First-principles data

PBEsol ΔSCF on r2SCAN+rVV10 geometries run on Mo(110) (clean surface), Co atom (in C11H10Co2O5; bonded to 4 C and Co, and to Mo of the surface) of the adsorbed product of the step CCTBA → CO* + C11H10Co2O5* (CCTBA dissociates at its Co-C bond), adsorbed at an areal density of 0.89/nm² (remark: its lab check passed, but had no case like this; its calibration, in a metal, may not carry over; the product may have lower forms; less sure for a transition metal in a compound) finished: Co 2p3/2 core-level binding energy (CLBE, Fermi-level reference, aligned to one measured peak) = 779.29 eV
harmonic transition-state theory on r2SCAN+rVV10//rev-vdW-DF2 run on the reaction CCF3* → CCF2* + F* on Ir(100) (remark: the same calculation in rev-vdW-DF2 missed its lab check on barriers) finished: base-10 logarithm of the forward reaction rate constant in s⁻¹ at 200 °C = 1.4, base-10 logarithm of the forward reaction rate constant in s⁻¹ at 300 °C = 3.4, base-10 logarithm of the forward reaction rate constant in s⁻¹ at 400 °C = 4.9, log10 of the reverse rate constant in s⁻¹ at 300 °C, per site at unit coverages = 5.0
ωB97M-V//ωB97X-D3(BJ) run on the gas-phase dissociation Sn(dmae)2⁺ → Sn(dmae)⁺ + dmae, dmae: 2-dimethylaminoethoxo (remark: not checked against measurements) finished: energy change on dissociation at 0 K = 2.61 eV
HSE06 on r2SCAN+rVV10 geometries run on antipolar orthorhombic (Pbca) ZrO2 doped with 6.25 cat.% Nd, charge-compensated by oxygen vacancies on 1.56% of the O sites, in-plane cell vectors of the polar phase's (001) plane scaled by +2% biaxial strain, own orientation of lowest energy, one special quasi-random Zr30Nd2O63 cell (remark: not checked against measurements) finished: energy above the polar Pca2_1 film = -4.7 meV per formula unit
RPBE run on single Ni adatom on a 3% biaxially compressed Ni(111) surface finished: nearest-neighbour distance to Ni at the saddle point for the most facile hop = 2.27 Å, z_TS − z_top(clean) for the lowest-barrier hop = 1.82 Å, net Bader charge at the saddle point of the lowest-energy hopping path = 0.11 e, size of the adatom's Hirshfeld spin moment at the activated state of the easiest hop = 0.89 Bohr magnetons
transition-state theory with Eckart tunneling on PBE0-D3(BJ)//ωB97X-D3(BJ) run on abstraction WO2Cl2(g) + GeH3(g) → WO2Cl(g) + GeH3Cl(g) (remark: not checked against measurements; strong spin-orbit coupling is left out) finished: base-10 logarithm of the limiting high-pressure rate constant k_∞ in cm³ molecule⁻¹ s⁻¹ at 100 °C = -15.2, base-10 logarithm of the limiting high-pressure rate constant k_∞ in cm³ molecule⁻¹ s⁻¹ at 200 °C = -14.8, base-10 logarithm of the limiting high-pressure rate constant k_∞ in cm³ molecule⁻¹ s⁻¹ at 300 °C = -14.6, base-10 logarithm of the limiting high-pressure rate constant k_∞ in cm³ molecule⁻¹ s⁻¹ at 400 °C = -14.4
HSE06 (partly with r2SCAN force constants) + T-matrix and Boltzmann transport run on wurtzite InN [P63mc], interstitial O, charge +1, 1 unpaired electron, no free-carrier scattering, averaged over directions (remark: the same calculation in r2SCAN missed its lab check on dopants that give free carriers; the defect's scattering is probably a little low; leaves out scattering by the defect's spin or reorientation; from a small supercell, whose images affect the defect strongly; rough, as an atom is too loosely held to be harmonic) finished: concentration of defects at which the phonon thermal conductivity at 300 K falls by 10% = 7.1e+18 cm^-3, concentration of defects at which the phonon thermal conductivity at 300 K falls by 50% = 9.8e+19 cm^-3
LAK on r2SCAN geometries run on amorphous In-Ga-Zn-O (In:Ga:Zn = 1:4:1), O atom (bonded to 1 In and 2 Ga; 3.86 Å from the defect) at an O vacancy (charge +2; the missing O was bonded to 3 Ga; nearest metals Ga at 2.4 Å, Ga at 2.8 Å, Ga at 2.9 Å, Ga at 3.2 Å and Ga at 3.3 Å) (remark: such values missed their lab check; a learned potential made the glass; includes a lasting rearrangement of the glass) finished: ¹⁷O quadrupole coupling C_Q (eQV_zz/h) = 3.09 MHz